{"formula": "α-cristobalite SiO2(101) with 4.9 single silanols per nm²", "case": "band of the bend of OH bonded to Si (mixed with the Si-O stretch of OH bonded to Si; motion of the slab's own bonds; 2 modes per cell) at the reacting site before the step O-H* + SiMe3Cl → O-SiMe2Cl* + CH4, 1.6 nm² cell", "xc": "r2SCAN+rVV10", "share of the assigned vibration in the band [%]": 59}
{"formula": "interstitial H near the interface of amorphous La2O3 on amorphous SiO2", "case": "1.6 Å into the amorphous La2O3 from interface 2, bonded to 1 La + 1 O at charge +1, bonded to 4 La at charge -1", "xc": "r²SCAN", "remark": "one site in one model; a metastable level in HSE06; includes a wider rearrangement of the stack; the H stays a proton, with its electrons on the stack's own atoms; not converged with the cell's size; its depth differs with its charge; the same calculation in HSE06 missed its lab check", "(0/-1) charge transition level above the VBM of amorphous La2O3 [eV]": 1.15}
{"formula": "monoclinic HfO2", "sg": "P21/c, #14", "case": "defect pair of a Si atom occupying a Hf lattice site and a C atom occupying an O lattice site, O site in a shell of 4 Hf, mean radius 2.20 Å, charge states +2 and +1 with net moments of 0 μB and 1 μB respectively, the +2 state being metastable", "xc": "DD-r2SCAN + one-dimensional multiphonon theory with HSE06 coupling", "remark": "it has rearranged away from the named sites; one charge is never the lowest (negative U); the host also self-traps holes; such values missed their lab check badly, and real capture can be far faster", "σp (direct multiphonon, 300 K, q = +1) [cm²]": 2.2e-22}
{"formula": "gaseous AsH2(NHMe)", "case": "name: (methylamino)arsine", "xc": "binary-encounter-Bethe (BEB) theory on G0W0 levels//ωB97X-D3(BJ)", "remark": "this method missed its lab check", "peak total electron-impact ionisation cross-section [Å²]": 10.6}
{"formula": "Al- and V-codoped o-Hf0.5Zr0.5O2 (Pca2₁), Al at 9.38% and V at 9.38% of the cation sublattice", "case": "zero external stress, one Hf13Zr13Al3V3O64 SQS supercell, one domain, index 1 for the long axis and 3 for the polar axis, pointing along P relative to fluorite", "xc": "r2SCAN+rVV10", "C33 (clamped-ion) [GPa]": 446}
{"formula": "WC", "sg": "P-6m2, #187", "case": "diffusion of interstitial He, highest TS for 3D diffusion, He coordination: 1 C + 2 W, off-lattice host C", "xc": "r²SCAN", "minimum He-C distance [Å]": 1.70, "minimum He-W distance [Å]": 1.80, "He–vacancy distance (vacancy on the nearest ideal C site) [Å]": 0.81, "He jump distance [Å]": 1.06}
{"formula": "Re", "sg": "P63/mmc, #194", "case": "Li dissolved", "xc": "r²SCAN", "remark": "this method missed its lab check on differences between solutes", "Q_vac (equilibrium, from the most stable site) [eV]": 4.78}
{"formula": "the aqueous cleavage of the Ge-Ge bond of GeH2-Ge on an edge of a ten-atom cage cut from germanium and capped with H, as on a (100) face (a cluster model of germanium) by F⁻", "case": "3 further explicit waters, etchant at 1 mol/L, direct path with no adduct", "xc": "ωB97M-V/SMD//B3LYP-D4", "remark": "this method missed its lab check; no saddle was found, so a constrained structure stands in for it", "Gibbs free energy of the first transition state (Ge-F bond formation and Ge-Ge bond cleavage) relative to the separated reactants at 25 °C [kJ/mol]": 133.9, "ΔG‡(TS2) with respect to the separated reactants for Ge–O bond formation at 25 °C [kJ/mol]": 134.3}
{"formula": "Si(111), with one OH on each top Si atom", "case": "surface Si atom (bonded to O and 2 Si, and to O of the adsorbate; 1.4 Å below the adsorbate-free surface's top heavy atom) beside reacted MoO2Cl2 (split into Cl2MoO (on O) and O (on Si)), coverage 0.87 per nm²", "xc": "r2SCAN+rVV10", "remark": "an idealized termination; other products may be lower", "length of the Si–O bond [Å]": 1.65, "length of the Si–Si bond [Å]": 2.32, "distance from surface Si to the bonded O atom of the adsorbate [Å]": 1.68}
{"formula": "gas-phase reaction TaMe5 + H2S → TaMe4(SH) + CH4", "xc": "PBE0-D3(BJ)", "remark": "not checked against measurements", "reaction entropy at 298 K and 1 bar [J/(mol K)]": -5}
{"formula": "the reaction Al(CH3CH(CH2)CH3)2I* → Al(CH3CH(CH2)CH3)2* + I* on Al/Cu-terminated η2-CuAl(001) (axes b < c < a)", "xc": "optB88-vdW//rev-vdW-DF2", "remark": "the same calculation in rev-vdW-DF2 missed its lab check", "energy barrier for the surface reaction from the adsorbed initial state [eV]": 0.13, "transition-state energy relative to the gas-phase reactant [eV]": -1.96}
{"formula": "dissociation step HCp(ad) → Cp(ad) + H(ad) on the Al/Ru termination of RuAl(110)", "xc": "harmonic transition-state theory on optB88-vdW//rev-vdW-DF2", "remark": "the same calculation in rev-vdW-DF2 missed its lab check on barriers", "log10 of the forward rate constant in s⁻¹ at 200 °C": 7.6, "log10 of the forward rate constant in s⁻¹ at 300 °C": 8.5, "log10 of the forward rate constant in s⁻¹ at 400 °C": 9.2, "log10 of the reverse rate constant in s⁻¹ at 300 °C, per site at unit coverages": 5.1, "log10 of the reactive sticking probability at 300 °C": 0.0}
{"formula": "initially bare α-Al2O3(0001), then modified (O replaced by 2 F: 5.1 per nm²)", "case": "recoil ejection of AlF from the surface, kick along the outward normal to the group AlF as a whole, which has 2 Al-O and 2 Al-F bonds to the surface and whose Al lies 1.15 Å below the highest atom, 1.37 nm² cell at 0 K", "xc": "r²SCAN", "mean aluminum-oxygen bond length to the surface before the kick [Å]": 1.84, "mean aluminum-fluorine bond length to the surface before the kick [Å]": 1.92, "initial Al-F bond length within the group [Å]": 1.65, "initial net Bader charge of the group [e]": 1.68, "pre-kick Bader charge of the kicked Al [e]": 2.52, "mean Bader charge ⟨q_F⟩ of its bonding partners before the recoil [e]": -0.86}
{"formula": "Mo3Al", "sg": "Pm-3n, #223", "case": "Ti diffusing by the vacancy mechanism, substitutional on the Mo site, paired with V_Mo", "xc": "RPBE on r2SCAN geometries", "remark": "not checked against measurements", "vacancy–solute binding energy, positive for attraction [eV]": 0.13}
{"formula": "anatase TiO2", "sg": "I41/amd", "case": "Co on Ti's site, charge 0, spin 1/2, about C2v symmetry, nucleus: Ti with 6 O at 1.94 to 1.96 Å, 3.74 Å from the atom with the most spin, mean of 2 alike", "xc": "HSE06", "remark": "hardly checked against measurements for such a metal; a lower, rearranged state exists", "⁴⁷Ti isotropic hyperfine coupling constant [MHz]": -2.03, "dipolar hyperfine constant T for ⁴⁷Ti (A∥ = a_iso + 2T) [MHz]": -0.36}
{"formula": "O vacancy with added H and F near the interface of amorphous HfO2 on amorphous InGaZnO4", "case": "d_int = 0.0 Å (in a-HfO2, from interface #1)", "xc": "TASK", "remark": "one site in one model; shallow levels aren't counted", "stable defect charge from VBM to CBM of amorphous InGaZnO4 [e]": 2}
{"formula": "aqueous silicon–hydrogen bond oxidation in the Si(SiH3)2(OH)–H cluster model of Si with H2O2 as the oxidizer", "case": "stepwise oxidation mechanism, 3 additional explicit waters, etchant concentration 1 mol/L", "xc": "ωB97M-V/SMD//B3LYP-D4", "remark": "this method missed its lab check; in ωB97M-V/SMD it lies below a neighboring minimum, so is no barrier from that side", "Gibbs energy of activation for TS1 measured from the separated reactants (Si-O formation and H transfer, 25 °C) [kJ/mol]": 70.0}
{"formula": "As vacancy near the Al2O3/cation-terminated In0.5Ga0.5As(001) interface", "case": "d = 4.9 Å from interface 1 on the In0.5Ga0.5As side, upper In0.5Ga0.5As (001) face with cation termination contacting Al2O3, 2×Ga + 2×In coordination", "xc": "HSE06", "remark": "one site in one model", "spin-only total magnetic moment of the supercell, charge state -2 [Bohr magnetons]": 1, "shortest interatomic distance across the vacant site, Ga-In, for charge state q = -2 [Å]": 2.72, "Hirshfeld spin moment of the Ga atom carrying the most spin, charge state -2 [Bohr magnetons]": 0.16}
{"formula": "one Ar atom on free-standing monolayer 1H-WS2 with a vacancy of one W and three of its S neighbours (cut from the upper face)", "xc": "transition-state theory on HSE06-D3(BJ) on r2SCAN+rVV10 geometries", "remark": "not checked against measurements; the defect has reconstructed, with an atom moved to another site; rough, by a factor of ten or more; no tunnelling", "log10 of the permeation rate per pore in s⁻¹ from the gas at 1 bar and 25 °C": -63.2, "log10 of the permeation rate per pore in s⁻¹ from the gas at 1 bar and 400 °C": -24.6}
{"formula": "H diffusion along the coincidence interface of Mo(110) with bcc Ta(110)", "case": "matched at 9:8 surface cells, rotated by 19.5°, Ta strained by 1.1% and 1.1%", "xc": "PBEsol", "remark": "the same calculation in r2SCAN missed its lab check; an idealized interface; the defect probably lies lower away from the interface; an atom of the conductor has entered the other material", "total activation energy for diffusion along [-111] [eV]": 0.30, "total activation energy for diffusion along [1-12] [eV]": 0.30, "activation energy in the easiest direction minus the bulk value [eV]": 0.14, "activation energy in the easiest direction minus the bulk value, plus the segregation energy [eV]": -0.25}
{"formula": "amorphous indium gallium oxide with an atomic In:Ga ratio of 1:5", "case": "Ga atom (bonded to 4 O; 3.46 Å from the defect) at interstitial H (charge -1; as H on metal; nearest metals Ga at 1.5 Å, In at 2.3 Å, Ga at 2.3 Å, Ga at 3.5 Å and Ga at 3.5 Å)", "xc": "HSE06 on r2SCAN geometries", "remark": "such values missed their lab check; a learned potential made the glass; usually not the lowest form at this charge; includes a lasting rearrangement of the glass", "⁷¹Ga NMR quadrupolar coupling parameter C_Q [MHz]": 18.5}
{"formula": "bare Pd(111) slab", "case": "surface Pd atom (bonded to 9 Pd, and to Ti of the adsorbate; level with the adsorbate-free surface's top heavy atom; one of 3 alike) beside the adsorbed product of the step TiCl4 → TiCl3* + Cl*, at a coverage of 0.95/nm²", "xc": "r2SCAN+rVV10", "remark": "the product may have lower forms", "length of the shortest palladium–palladium bond [Å]": 2.73, "longest Pd-Pd bond distance [Å]": 2.77, "distance from surface Pd to the bonded Ti atom of the adsorbate [Å]": 2.52}
{"formula": "a-InGaZnO (In:Ga:Zn = 3:1:1)", "case": "O atom (bonded to 3 In at 2.07 to 2.08 Å), non-defective cell, melt-quench realization 7", "xc": "HSE06 on r2SCAN geometries", "remark": "such values missed their lab check; a learned potential made the glass", "¹⁷O quadrupole coupling constant (C_Q) [MHz]": 5.95}
{"formula": "amorphous indium gallium oxide with an atomic In:Ga ratio of 1:2", "case": "O atom (bonded to 1 In and 2 Ga; 2.38 Å from the defect) at an O vacancy (charge 0; the missing O was bonded to 3 Ga; nearest metals Ga at 1.5 Å, In at 2.2 Å, Ga at 2.8 Å, Ga at 2.9 Å and Ga at 3.4 Å)", "xc": "LAK on r2SCAN geometries", "remark": "such values missed their lab check; a learned potential made the glass", "¹⁷O quadrupole coupling constant (C_Q) [MHz]": 4.67}
{"formula": "the aqueous equilibrium [Y(C3H3O4)(H2O)7]²⁺ ⇌ [Y(C3H2O4)(H2O)5]⁺ + 2 H2O + H⁺", "case": "ligand, in any protonation state: malonate", "xc": "r2SCAN-D4/SMD//B3LYP-D4 with 12 explicit outer waters", "remark": "the same calculation in ωB97M-V/SMD missed its lab check; the method's mean absolute error on like measurements is 2.6 log units", "acid dissociation exponent at 25 °C": -1.3}
{"formula": "freestanding (-111)-oriented monoclinic ZrO2 (P21/c) thin film with a thickness of 6 cation layers", "case": "adsorbate 2 H2O on each face, 2 Gd on Zr site(s) and 1 O vacancy per 44 Å² surface cell, dopants in the second cation layer from a face", "xc": "r2SCAN on r2SCAN+rVV10 geometries", "remark": "not checked against measurements; sensitive to the arrangement of H", "vacuum-level step change ΔΔE_vac (doped minus undoped, dopant side minus opposite side) [eV]": -0.39}
{"formula": "tetragonal rutile SnO2", "case": "defect pair of a Zn atom occupying a Sn lattice site and a Sb atom occupying a Sn lattice site, charge 0, spin 1/2, about Cs symmetry, nucleus: Zn with 6 O at 2.05 to 2.27 Å, part of the defect, 2.27 Å from the atom with the most spin", "xc": "DD-PBE0 on HSE06 geometries", "⁶⁷Zn quadrupolar coupling constant CQ [MHz]": 16.4, "Voronoi atomic spin population ρ [electrons]": -0.003}
{"formula": "single Zn adatom on β-Si3N4(10-10) with 4.5 NH2 and 4.5 NH per nm²", "case": "no chemical reaction with the support", "xc": "rev-vdW-DF2", "remark": "the same calculation in r2SCAN+rVV10 missed its lab check", "adsorption energy relative to the isolated gas-phase atom (positive = exothermic) [eV]": 0.20}
{"formula": "a Si vacancy near the interface of SiO2 on Si0.5Ge0.5(001) strained to Si", "case": "0.6 Å into the amorphous SiO2 from interface 1, at a site bonded to 1 Ge + 2 O + 1 Si", "xc": "HSE06", "remark": "one site in one model; its rebonding leaves an atom further out short of a bond; not converged with the cell's size; this method missed its lab check", "position of the vertical -2 → -1 level above the top of the valence band of Si0.5Ge0.5 [eV]": 0.25, "energy gained by relaxing the defect in charge state -1 from the geometry of charge state -2 [eV]": 0.38, "configuration coordinate displacement ΔQ for the -1/-2 transition [amu^½ Å]": 3.7}
{"formula": "amorphous gallium zinc oxide with an atomic Ga:Zn ratio of 2:1", "case": "Ga atom (neighbours O at 1.82, 1.82, 1.84 and 1.97 Å; nearest metal Zn at 3.06 Å; 5.07 Å from the defect) at an O vacancy holding one H (charge 0; as H on metal; the missing O was bonded to 2 Ga and 1 Zn; nearest metals Ga at 1.8 Å, Zn at 2.0 Å, Ga at 2.4 Å, Ga at 2.6 Å and Zn at 3.2 Å)", "xc": "r²SCAN", "remark": "not checked against measurements; a learned potential made the glass; it may ionize in a larger cell; this method's Ga and In couplings were 30 to 70% too small in two measured radicals; the isotropic part lacks core polarization; this form is never the stable one in HSE06", "Fermi contact term of the ⁶⁹Ga nucleus [MHz]": 127, "⁶⁹Ga principal HFCC (smallest in magnitude) [MHz]": 124, "intermediate-magnitude principal component of the gallium-69 hyperfine interaction [MHz]": 124, "largest-magnitude principal component of the gallium-69 hyperfine interaction [MHz]": 133}
{"formula": "gas-phase CH3CH2I activation by Ir(CH2CHCH2)(CO)3 through oxidative addition to yield Ir(CH2CHCH2)(C2H5)I(CO)3", "xc": "ωB97X-D3(BJ)", "q_Hirshfeld(Ir) in the product [e]": 0.15}
{"formula": "4H-SiC", "sg": "P63mc", "case": "Re on Si's site, 4H polytype, charge +2, spin 1/2, on the quasi-cubic site of Si, about C1 symmetry, nucleus: Si with 4 C at 1.86 to 1.92 Å, 3.11 Å from the atom with the most spin, mean of 3 alike", "xc": "HSE06", "remark": "the isotropic part lacks core polarization", "²⁹Si isotropic hf coupling (Axx + Ayy + Azz)/3 [MHz]": -48.1, "b(²⁹Si) (A∥ = a + 2b) [MHz]": -4.35}